{"compound": "ScCuSi", "space_group": "Pnma, #62", "system": "wavelength: 633, thickness: 10", "method": "PBE, from the optical spectrum", "ħω_p (Drude) [eV]": 2.09}
{"compound": "TlBa2PbO6", "space_group": "Fm-3m", "system": "wavelength: 633, thickness: 200", "method": "PBEsol, from the optical spectrum", "ħω_p (Drude) [eV]": 2.92}
{"compound": "CaPt2Si2", "space_group": "I4/mmm", "system": "wavelength: 633, thickness: 10", "method": "PBEsol, from the optical spectrum", "ħω_p (Drude) [eV]": 5.15}
{"compound": "NiCuBe₂", "space_group": "Fm-3m, #225", "method": "r2SCAN, from the optical spectrum", "ħω_p (Drude) [eV]": 8.56}
{"compound": "MgAlGe", "space_group": "P4/nmm, #129", "system": "wavelength: 250, thickness: 10", "method": "PBEsol, from the optical spectrum", "ħω_p (Drude) [eV]": 6.97}
{"compound": "Sc₂MgGa₂", "space_group": "P4/mbm, #127", "method": "r2SCAN, from the optical spectrum", "ħω_p (Drude) [eV]": 3.49}
{"compound": "Zr₂CBr₂ MXene", "system": "wavelength: 633, thickness: 10", "method": "r2SCAN+rVV10, from the optical spectrum", "ħω_p (Drude) [eV]": 2.21}
{"compound": "LiPt₂B₂", "space_group": "I4/mmm, #139", "system": "wavelength: 633, thickness: 10", "method": "PBEsol, from the optical spectrum", "ħω_p (Drude) [eV]": 5.10}
{"compound": "Lu2NiSn6", "space_group": "Cmmm", "method": "r2SCAN+rVV10, from the optical spectrum", "ħω_p (Drude) [eV]": 4.80}
{"compound": "Sr6PdPt", "space_group": "R-3", "method": "r2SCAN, from the optical spectrum", "ħω_p (Drude) [eV]": 2.08}
{"compound": "MgAgCd", "space_group": "I4mm, #107", "system": "wavelength: 350, thickness: 10", "method": "PBEsol, from the optical spectrum", "ħω_p (Drude) [eV]": 7.48}
{"compound": "MgZnGa", "space_group": "P4/nmm, #129", "system": "wavelength: 633, thickness: 10", "method": "PBEsol, from the optical spectrum", "ħω_p (Drude) [eV]": 6.60}
{"compound": "Hf₂Zr₂CN₃", "space_group": "R-3m, #166", "method": "r2SCAN, from the optical spectrum", "ħω_p (Drude) [eV]": 7.30}
{"compound": "Na₂InSn", "space_group": "Pmmm, #47", "system": "wavelength: 633, thickness: 10", "method": "PBEsol, from the optical spectrum", "ħω_p (Drude) [eV]": 7.49}
{"compound": "BaNbN₂", "space_group": "P4/nmm, #129", "method": "r2SCAN+rVV10, from the optical spectrum", "ħω_p (Drude) [eV]": 3.46}
{"compound": "Cd₂AuNbF₆", "space_group": "P-31m, #162", "method": "r2SCAN, from the optical spectrum", "ħω_p (Drude) [eV]": 4.86}
{"compound": "BaNi₂Te₂", "space_group": "I4/mmm, #139", "method": "r2SCAN, from the optical spectrum", "ħω_p (Drude) [eV]": 3.69}
{"compound": "Ag₂IrCl₆", "space_group": "R-3, #148", "method": "r2SCAN, from the optical spectrum", "ħω_p (Drude) [eV]": 1.36}
{"compound": "ZrIn3SiTe", "space_group": "P4/nmm", "method": "r2SCAN, from the optical spectrum", "ħω_p (Drude) [eV]": 4.41}
{"compound": "SrPb₅Sn₂", "space_group": "I4/mmm, #139", "system": "wavelength: 532, thickness: 10", "method": "PBEsol, from the optical spectrum", "ħω_p (Drude) [eV]": 4.96}
{"compound": "KW₂O₆", "space_group": "P4/m, #83", "system": "wavelength: 633, thickness: 10", "method": "r2SCAN, from the optical spectrum", "ħω_p (Drude) [eV]": 3.37}
{"compound": "beta′-AuZn", "method": "r2SCAN, from the optical spectrum", "ħω_p (Drude) [eV]": 9.66}
{"compound": "LuRh₃B₂", "space_group": "P6/mmm, #191", "system": "wavelength: 633, thickness: 10", "method": "r2SCAN+rVV10, from the optical spectrum", "ħω_p (Drude) [eV]": 4.93}
{"compound": "half-Heusler NbCoSb", "space_group": "F-43m, #216", "method": "r2SCAN, from the optical spectrum", "ħω_p (Drude) [eV]": 3.02}